Computed values

r2SCAN + spin-orbit coupling gives CuBS2 (P21) (remark: The undoped crystal's own electrons and holes change the coefficient by 10 μV/K or more up to 10¹⁸ per cm³ at 900 K, and the second set's often at heavier doping and lower temperature too. Those values hang on the gap, and on giving electrons and holes the same relaxation time. r2SCAN usually makes a gap too narrow. HSE06 gives these bands a gap of 1.96 eV) an intrinsic thermopower at 600 K with a scattering rate proportional to the density of states of -726 uV/K and an intrinsic thermopower at 900 K with a scattering rate proportional to the density of states of -542 uV/K. r2SCAN + spin-orbit coupling predicts that Ba3V2S8 (R-3m) has an intrinsic thermopower at 900 K with a scattering rate proportional to the density of states of 762 uV/K. HSE06 + spin-orbit coupling predicts that NaPd3Si2 (Imm2) has an intrinsic thermopower at room temperature with a scattering rate proportional to the density of states of -9 uV/K, an intrinsic thermopower at 600 K with a scattering rate proportional to the density of states of -13 uV/K and an intrinsic thermopower at 900 K with a scattering rate proportional to the density of states of -14 uV/K. r2SCAN + spin-orbit coupling predicts that YPtGe2 (Immm) (remark: The undoped crystal's own electrons and holes change the coefficient by 10 μV/K or more up to 10²¹ per cm³ at 300 K, up to 10²¹ at 600 K and up to 10²¹ at 900 K, and the second set's often at heavier doping and lower temperature too. Those values hang on the overlap, and on giving electrons and holes the same relaxation time. HSE06 gives these bands no gap) has an intrinsic thermopower at room temperature with a scattering rate proportional to the density of states of -2 uV/K, an intrinsic thermopower at 600 K with a scattering rate proportional to the density of states of 5 uV/K and an intrinsic thermopower at 900 K with a scattering rate proportional to the density of states of 10 uV/K. r2SCAN + spin-orbit coupling predicts that PbSe3 (P21/m) (remark: The undoped crystal's own electrons and holes change the coefficient by 10 μV/K or more up to 10¹⁸ per cm³ at 300 K, up to 10¹⁹ at 600 K and up to 10²⁰ at 900 K, and the second set's often at heavier doping and lower temperature too. Those values hang on the gap, and on giving electrons and holes the same relaxation time. r2SCAN usually makes a gap too narrow. HSE06 gives these bands a gap of 0.39 eV) has an intrinsic thermopower at room temperature with a scattering rate proportional to the density of states of -255 uV/K, an intrinsic thermopower at 600 K with a scattering rate proportional to the density of states of -117 uV/K and an intrinsic thermopower at 900 K with a scattering rate proportional to the density of states of -43 uV/K. r2SCAN + spin-orbit coupling predicts that ZnP (Pbca) (remark: The undoped crystal's own electrons and holes change the coefficient by 10 μV/K or more up to 10¹⁸ per cm³ at 900 K, and the second set's often at heavier doping and lower temperature too. Those values hang on the gap, and on giving electrons and holes the same relaxation time. r2SCAN usually makes a gap too narrow. HSE06 gives these bands a gap of 1.41 eV) has an intrinsic thermopower at 600 K with a scattering rate proportional to the density of states of 310 uV/K and an intrinsic thermopower at 900 K with a scattering rate proportional to the density of states of 256 uV/K. r2SCAN + spin-orbit coupling predicts that AuOF (R-3) (remark: The holes are so heavy that they may hop rather than move in bands, which the calculation assumes) has an intrinsic thermopower at 900 K with a scattering rate proportional to the density of states of -1025 uV/K. r2SCAN + spin-orbit coupling predicts that PtTi3S8 (R-3m) (remark: The undoped crystal's own electrons and holes change the coefficient by 10 μV/K or more up to 10¹⁹ per cm³ at 600 K and up to 10²⁰ at 900 K, and the second set's often at heavier doping and lower temperature too. Those values hang on the gap, and on giving electrons and holes the same relaxation time. r2SCAN usually makes a gap too narrow. HSE06 gives these bands a gap of 0.74 eV) has an intrinsic thermopower at room temperature with a scattering rate proportional to the density of states of 234 uV/K, an intrinsic thermopower at 600 K with a scattering rate proportional to the density of states of 155 uV/K and an intrinsic thermopower at 900 K with a scattering rate proportional to the density of states of 123 uV/K. r2SCAN + spin-orbit coupling gives SrBiO3 (R-3c) (remark: The undoped crystal's own electrons and holes change the coefficient by 10 μV/K or more up to 10²¹ per cm³ at 300 K, up to 10²¹ at 600 K and up to 10²¹ at 900 K, and the second set's often at heavier doping and lower temperature too. Those values hang on the overlap, and on giving electrons and holes the same relaxation time. r2SCAN can close a real gap. HSE06 gives these bands no gap) an intrinsic thermopower at room temperature with a scattering rate proportional to the density of states of 3 uV/K, an intrinsic thermopower at 600 K with a scattering rate proportional to the density of states of 2 uV/K and an intrinsic thermopower at 900 K with a scattering rate proportional to the density of states of 2 uV/K. r2SCAN + spin-orbit coupling gives Sn5TeS4 (C2/m) (remark: The undoped crystal's own electrons and holes change the coefficient by 10 μV/K or more up to 10¹⁹ per cm³ at 300 K, up to 10¹⁹ at 600 K and up to 10²⁰ at 900 K, and the second set's often at heavier doping and lower temperature too. Those values hang on the gap, and on giving electrons and holes the same relaxation time. r2SCAN can close a real gap. HSE06 gives these bands no gap) an intrinsic thermopower at room temperature with a scattering rate proportional to the density of states of 44 uV/K, an intrinsic thermopower at 600 K with a scattering rate proportional to the density of states of 39 uV/K and an intrinsic thermopower at 900 K with a scattering rate proportional to the density of states of 44 uV/K. r2SCAN + spin-orbit coupling gives Hg3SeS2 (Cmc21) (remark: The undoped crystal's own electrons and holes change the coefficient by 10 μV/K or more up to 10¹⁹ per cm³ at 300 K, up to 10²⁰ at 600 K and up to 10²⁰ at 900 K, and the second set's often at heavier doping and lower temperature too. Those values, of which some even have their sign reversed, hang on the gap, and on giving electrons and holes the same relaxation time. r2SCAN can close a real gap. HSE06 gives these bands a gap of 0.23 eV) an intrinsic thermopower at room temperature with a scattering rate proportional to the density of states of -47 uV/K, an intrinsic thermopower at 600 K with a scattering rate proportional to the density of states of -37 uV/K and an intrinsic thermopower at 900 K with a scattering rate proportional to the density of states of -34 uV/K. r2SCAN + spin-orbit coupling gives samarium ditelluride (SmTe2) (P4/nmm) (remark: The undoped crystal's own electrons and holes change the coefficient by 10 μV/K or more up to 10²⁰ per cm³ at 300 K, up to 10²¹ at 600 K and up to 10²¹ at 900 K, and the second set's often at heavier doping and lower temperature too. Those values hang on the overlap, and on giving electrons and holes the same relaxation time. r2SCAN can close a real gap) an intrinsic thermopower at room temperature with a scattering rate proportional to the density of states of 8 uV/K, an intrinsic thermopower at 600 K with a scattering rate proportional to the density of states of 10 uV/K and an intrinsic thermopower at 900 K with a scattering rate proportional to the density of states of 13 uV/K. r2SCAN + spin-orbit coupling gives PrAgPb (P63mc) (remark: The undoped crystal's own electrons and holes change the coefficient by 10 μV/K or more up to 10²⁰ per cm³ at 300 K, up to 10²⁰ at 600 K and up to 10²⁰ at 900 K, and the second set's often at heavier doping and lower temperature too. Those values, of which some even have their sign reversed, hang on the overlap, and on giving electrons and holes the same relaxation time. r2SCAN can close a real gap. In the DFT code and without spin-orbit coupling, HSE06 gives these bands no gap) an intrinsic thermopower at room temperature with a scattering rate proportional to the density of states of 45 uV/K, an intrinsic thermopower at 600 K with a scattering rate proportional to the density of states of 58 uV/K and an intrinsic thermopower at 900 K with a scattering rate proportional to the density of states of 42 uV/K. r2SCAN + spin-orbit coupling predicts that pyrite-type iron diselenide (remark: The undoped crystal's own electrons and holes change the coefficient by 10 μV/K or more up to 10¹⁸ per cm³ at 300 K, up to 10²⁰ at 600 K and up to 10²¹ at 900 K, and the second set's often at heavier doping and lower temperature too. Those values, of which some even have their sign reversed, hang on the gap, and on giving electrons and holes the same relaxation time. r2SCAN usually makes a gap too narrow. HSE06 gives these bands a gap of 1.55 eV; The holes are so heavy that they may hop rather than move in bands, which the calculation assumes) has an intrinsic thermopower at room temperature with a scattering rate proportional to the density of states of -648 uV/K, an intrinsic thermopower at 600 K with a scattering rate proportional to the density of states of -273 uV/K and an intrinsic thermopower at 900 K with a scattering rate proportional to the density of states of -164 uV/K. HSE06 + spin-orbit coupling predicts that ZnTa2N4 (Fd-3m) has an intrinsic thermopower at 600 K with a scattering rate proportional to the density of states of -820 uV/K and an intrinsic thermopower at 900 K with a scattering rate proportional to the density of states of -598 uV/K. r2SCAN + spin-orbit coupling gives AgNbS3 (Cmcm) (remark: The undoped crystal's own electrons and holes change the coefficient by 10 μV/K or more up to 10¹⁹ per cm³ at 300 K, up to 10²⁰ at 600 K and up to 10²⁰ at 900 K, and the second set's often at heavier doping and lower temperature too. Those values hang on the overlap, and on giving electrons and holes the same relaxation time. r2SCAN can close a real gap. HSE06 gives these bands a gap of 0.29 eV) an intrinsic thermopower at room temperature with a scattering rate proportional to the density of states of 24 uV/K, an intrinsic thermopower at 600 K with a scattering rate proportional to the density of states of 31 uV/K and an intrinsic thermopower at 900 K with a scattering rate proportional to the density of states of 33 uV/K. r2SCAN + spin-orbit coupling predicts that AgIn3P2Te2 (P-4m2) (remark: The undoped crystal's own electrons and holes change the coefficient by 10 μV/K or more up to 10¹⁹ per cm³ at 600 K and up to 10²⁰ at 900 K, and the second set's often at heavier doping and lower temperature too. Those values, of which some even have their sign reversed, hang on the gap, and on giving electrons and holes the same relaxation time. r2SCAN usually makes a gap too narrow. HSE06 gives these bands a gap of 0.60 eV) has an intrinsic thermopower at room temperature with a scattering rate proportional to the density of states of -403 uV/K, an intrinsic thermopower at 600 K with a scattering rate proportional to the density of states of -184 uV/K and an intrinsic thermopower at 900 K with a scattering rate proportional to the density of states of -116 uV/K. HSE06 + spin-orbit coupling gives orthorhombic barium disilicide (Pnma) an intrinsic thermopower at 600 K with a scattering rate proportional to the density of states of 352 uV/K and an intrinsic thermopower at 900 K with a scattering rate proportional to the density of states of 214 uV/K. r2SCAN + spin-orbit coupling gives cubic boron arsenide an intrinsic thermopower at 900 K with a scattering rate proportional to the density of states of 272 uV/K. r2SCAN + spin-orbit coupling gives ZrTi2Ni4As4 (Pm) (remark: The undoped crystal's own electrons and holes change the coefficient by 10 μV/K or more up to 10²¹ per cm³ at 300 K, up to 10²¹ at 600 K and up to 10²¹ at 900 K, and the second set's often at heavier doping and lower temperature too. Those values, of which some even have their sign reversed, hang on the overlap, and on giving electrons and holes the same relaxation time. r2SCAN can close a real gap. HSE06 gives these bands no gap) an intrinsic thermopower at room temperature with a scattering rate proportional to the density of states of 44 uV/K, an intrinsic thermopower at 600 K with a scattering rate proportional to the density of states of 47 uV/K and an intrinsic thermopower at 900 K with a scattering rate proportional to the density of states of 40 uV/K. r2SCAN + spin-orbit coupling gives bismuth oxysulfide (Bi2O2S) (Pnnm) (remark: The undoped crystal's own electrons and holes change the coefficient by 10 μV/K or more up to 10¹⁸ per cm³ at 900 K, and the second set's often at heavier doping and lower temperature too. Those values hang on the gap, and on giving electrons and holes the same relaxation time. r2SCAN usually makes a gap too narrow. HSE06 gives these bands a gap of 1.25 eV) an intrinsic thermopower at 600 K with a scattering rate proportional to the density of states of -754 uV/K and an intrinsic thermopower at 900 K with a scattering rate proportional to the density of states of -490 uV/K. r2SCAN + spin-orbit coupling predicts that BaPt4As6 (C2/c) (remark: The undoped crystal's own electrons and holes change the coefficient by 10 μV/K or more up to 10¹⁸ per cm³ at 600 K and up to 10¹⁹ at 900 K, and the second set's often at heavier doping and lower temperature too. Those values, of which some even have their sign reversed, hang on the gap, and on giving electrons and holes the same relaxation time. r2SCAN usually makes a gap too narrow. HSE06 gives these bands a gap of 0.64 eV) has an intrinsic thermopower at room temperature with a scattering rate proportional to the density of states of -291 uV/K, an intrinsic thermopower at 600 K with a scattering rate proportional to the density of states of -245 uV/K and an intrinsic thermopower at 900 K with a scattering rate proportional to the density of states of -207 uV/K. HSE06 + spin-orbit coupling predicts that BaYAgSe3 (Cmcm) has an intrinsic thermopower at 900 K with a scattering rate proportional to the density of states of -267 uV/K. r2SCAN + spin-orbit coupling gives InBi (P4/nmm) (remark: The undoped crystal's own electrons and holes change the coefficient by 10 μV/K or more up to 10²⁰ per cm³ at 300 K, up to 10²¹ at 600 K and up to 10²¹ at 900 K, and the second set's often at heavier doping and lower temperature too. Those values hang on the overlap, and on giving electrons and holes the same relaxation time. r2SCAN can close a real gap. HSE06 gives these bands no gap) an intrinsic thermopower at room temperature with a scattering rate proportional to the density of states of 18 uV/K, an intrinsic thermopower at 600 K with a scattering rate proportional to the density of states of 19 uV/K and an intrinsic thermopower at 900 K with a scattering rate proportional to the density of states of 20 uV/K.